CCSD(T)//ωB97X-D3(BJ) run on the gas-phase dissociation TiCl(NH2) → TiCl + NH2 (remark: not checked against measurements) finished: BDE(0 K) = 4.20 eV